First-principles data

| compound | case | theory | remark | ⁶⁹Ga isotropic hyperfine coupling [MHz] | ⁶⁹Ga anisotropic hyperfine parameter b (A∥ = a + 2b) [MHz] |
|---|---|---|---|---|---|
| GaN | Cu_Ga center, charge +1, spin 3/2, about C3v symmetry, nucleus: Ga with 4 N at 1.94 to 1.95 Å, 5.51 Å from the atom with the most spin, mean of 3 alike | PBEsol on HSE06 geometries | the isotropic part lacks core polarization | -3.72 | 0.16 |